AuNaH2 (R-3m) | DFT (PBEsol) (remark: doubtful) | direction-averaged hole mass mh (harmonic mean): 0.425 m_e
MnCaCl6 (C2) | DFT-LDA | largest on-site spin moment: 2.728 μ_B
ordered Hg0.75Zn0.25Se0.5Te0.5 (Amm2), at the lattice parameters of Cd3ZnSe2Te2 | DFT (r2SCAN) | average nearest-neighbor distance: 2.632 Å | avg. NN distance at the Hg site (4 neighbors): 2.739 Å
AlAgSe2 (P4_2/m) | vdW-DF3-opt1 | lowest ω_opt(Γ) (< 0 if imaginary): 33.30 cm⁻¹
RbSrCaO6I (R3) | r²SCAN+D4 | low-frequency dielectric constant: 8.6
CaMgTe2 (P4/mmm) | M11 | calculated band gap Eg: 5.46 eV
AgSbSn2 (P4/mmm) | hybrid DFT (HSE06) | near-Fermi-level density of states (DOS, window half-width ≈ 0.2 eV): 0.563 states/eV per atom | average Fermi velocity: 8.196 10⁵ m/s
ordered Hf0.5Zr0.5Ga (Amm2) | MS2 | calculated band gap Eg: 0.00 eV
KHCl2 (I4/mcm) | r²SCAN+D3(BJ) | mean atomic volume: 22.7 Å3/atom
KLi2I3 (P-4m2), at a pressure of 4 GPa | hybrid DFT (HSE06) | calculated band gap Eg: 4.87 eV
ZnLi2Br2Cl2 (Cmm2) | r²SCAN+D3(BJ) | formation energy: -1.70 eV per atom
AuCa2As (Fm-3m) | PET-OMat-S (machine-learned potential) | mean atomic volume: 24.2 Å3/atom